Q: What does GGA-PBEsol give for AlGaPd<sub>2</sub>Sr (I-4m2, #119)?
A: The electron-phonon resistivity at 300 K is 12.6 μΩ cm.

Task: estimate the HSE result for CaIn<sub>2</sub>P<sub>2</sub> (R-3m, #166).
Answer: calculated min. direct gap 1.187 eV

Q: What does r²SCAN give for Mo4ZnAlC2 (P-6m2)?
A: The DOS within ~0.2 eV of E<sub>F</sub> is 0.461 states/eV per atom.

Task: estimate the OFR2 result for AgPdY<sub>2</sub> (P4/mmm, #123).
Answer: heat of formation -0.59 eV atom⁻¹

Task: estimate the r²SCAN result for F<sub>5</sub>HgRb<sub>2</sub> (P4/mmm, #123) (using the Cs<sub>2</sub>HgF<sub>5</sub> cell parameters).
Answer: DOS within ~0.2 eV of E<sub>F</sub> 0.763 states/eV per atom

Task: estimate the r²SCAN result for TiWIr6 (P4/mmm).
Answer: DOS within ~0.2 eV of E<sub>F</sub> 0.321 states/eV per atom

Q: What does HISS give for Mg<sub>3</sub>O<sub>2</sub>S<sub>2</sub>Zn (Pmm2, #25)?
A: The conduction-band effective mass is 0.33 m_0.

Q: What does HSE03 give for IrY (P6<sub>3</sub>/mmc, #194) (remark: doubtful: it relaxed to a cell whose proportions differ from the given one's by over 8%)?
A: The C13 is 112.6 GPa, the C33 is 173.5 GPa, the C44 is 45.66 GPa, the Poisson's ratio (Voigt–Reuss–Hill average) is 0.360, the longitudinal wave velocity of the polycrystalline aggregate is 3.916 km s⁻¹ and the polycrystalline transverse sound velocity is 1.833 km s⁻¹.

Q: What does PET-MAD-S 1.6 (machine-learned potential) give for Al<sub>2</sub>Au<sub>3</sub>Sc (P4/mmm, #123)?
A: The volume is 17.3 Å3/atom.

Task: estimate the r²SCAN result for CaF<sub>6</sub>Mn (R-3, #148) (-1.5% axial strain in the [0001] direction).
Answer: lowest optical-branch frequency at the BZ center (negative for an imaginary mode) 104.9 cm⁻¹

Q: What does HSE give for BaPdAlSi2 (I-4m2) (on the lattice of CaPdAlSi2)?
A: The calculated VBM–CBM gap is 0.00 eV.

Q: What does GGA-PBEsol give for Al<sub>2</sub>WZn (I-4m2, #119) (-1% equibiaxial strain in (001))?
A: The DOS within ~0.2 eV of E<sub>F</sub> is 0.142 states/eV per atom, the elastic strain energy is 3.459 meV/atom and the mean biaxial stress (tension positive) is -3.927 GPa.